RPBE//rev-vdW-DF2 gives the Langmuir–Hinshelwood step Ni(tmeda)Cl2* + Al(CH3)2* → Ni(tmeda)Cl* + Al(CH3)2Cl* on Al-terminated Ni2Al3(10-11) (tmeda: tetramethylethylenediamine) (remark: this method puts whole depositions too far uphill) a reaction energy at infinite separation of the adsorbed species of -0.69 eV. LAK on r2SCAN geometries predicts that an O atom (bonded to 1 In and 3 Zn; 3.13 Å from the defect) at an O vacancy with one H 2.2 Å away (charge -1; as H on metal; the missing O was bonded to 4 Zn; the metals nearest to the vacant site are Zn at 1.6 Å, Zn at 1.6 Å, Zn at 1.9 Å, Zn at 2.3 Å and Zn at 3.4 Å) in amorphous indium-zinc oxide (1:5 In:Zn) (remark: such values missed their lab check; a learned potential made the glass; it may ionize in a larger cell; metals trap two of the electrons, and in HSE06 such forms are almost never as stable as charge +1) has an electric quadrupole coupling constant C_Q of the O-17 nucleus of -2.17 MHz. PW6B95-D3(BJ)//ωB97X-D3(BJ) (ωB97X-V for some structures) predicts that a reaction intermediate of Mo(CO)5 + HBr → MoHBr(CO)5 (oxidative addition, gas phase) (singlet, with both the old and the new bonds) (remark: not checked against measurements) has a ΔH(298 K) relative to separated reactants of -47.9 kJ mol⁻¹. binary-encounter-Bethe (BEB) theory on G0W0 levels//ωB97X-D3(BJ) predicts that gaseous AlH2(OSiMe3) (name: dihydrido(trimethylsiloxo)aluminium) (remark: this method missed its lab check) has a maximum total electron ionization cross section σ_max of 18.2 Å².